Simulation summary

Crystal  Symmetry  Case  Functional  Remark  CBM effective mass [mₑ]  experiment
W2TeO9  Cmmm  at 10 GPa  PBE  doubtful  0.26  -
tetragonal TeMoO$_6$  P4mm, no. 99  -  LDA  doubtful: the gap is so narrow that the bands may be inverted  0.35  -
orthorhombic AlGaB$_2$N$_4$  Amm2, no. 38  uniaxial [001] strain of -2%  r²SCAN  -  0.61  -
orthorhombic Pb$_2$AsNbO$_6$  Amm2, no. 38  same cell size and shape as Pb$_2$SbNbO$_6$  PBE  doubtful  1.25  -
h-BN  P6$_3$/mmc, no. 194  -  non-SCC DFTB+LJ (tight binding)  -  0.57  -
Ta2S5  Pbam  -  RPBE  -  0.43  -
trigonal Mg$_2$SSe  P3m1, no. 156  6 GPa  BLYP  -  0.24  -
monoclinic Sn$_3$GeSi$_2$N$_8$  Pm, no. 6  (001) biaxial strain, ε = -3.6%  PBE+D3  -  0.25  -
rhombohedral CdB$_2$HfO$_6$  R$\bar{3}$, no. 148  -  PBEsol  -  0.57  -
Sc$_2$Ge$_2$Se$_5$  -  isolated sheet, isotropic in-plane strain of +1%  PBE  -  0.17  -
BaSrHf2O6  P4/mmm  +3% shear strain between [110] and [001]  r²SCAN  doubtful: the result may have an error that comes from the set-up or the analysis  0.48  -
rhombohedral Sc$_2$BiAlO$_6$  R3, no. 146  -  PBEsol  -  1.00  -
monoclinic InAlO$_3$  Cm, no. 8  -  PBEsol  -  0.26  -
trigonal Ga$_2$SeS  P3m1, no. 156  -  PBE+D3(BJ)  -  0.17  -
rhombohedral Zn$_5$S$_4$Se  R3m, no. 160  uniaxial [11$\bar{2}$0] strain of -2.25%  PBE  -  0.15  -
triclinic Rb$_4$SnO$_4$  P$\bar{1}$, no. 2  uniaxial [100] strain of +3%, laterally clamped  PBE  -  0.40  -
orthorhombic HfWO$_5$  Pmc2$_1$, no. 26  same cell size and shape as TiWO$_5$  r²SCAN  -  0.99  -
tetragonal SrPbTi$_2$O$_6$  P4/mmm, no. 123  (001) biaxial strain, ε = -1%  r²SCAN+rVV10  doubtful  0.65  -
trigonal Hf$_2$S$_3$Se  P3m1, no. 156  2 GPa  PBE+D3(BJ)  -  0.51  -
15R-SiC  -  (0001) biaxial strain, ε = +1%  mBJ  -  0.38  unstrained SiC (15R, R3m): electron mass = 1 m_e
trigonal SnHfS$_4$  P$\bar{3}$m1, no. 164  same cell size and shape as SnPtS$_4$  AM05  doubtful: the gap is so narrow that the bands may be inverted  0.42  -
tetragonal Tl$_2$Te$_5$  I4/m, no. 87  -  PBE  doubtful: the gap is so narrow that the bands may be inverted  0.25  -
hexagonal PbZnS$_2$  P$\bar{6}$m2, no. 187  -  LDA  -  0.23  -
Ag5PS4I2  Amm2  -  r²SCAN+D3(BJ)  -  0.23  -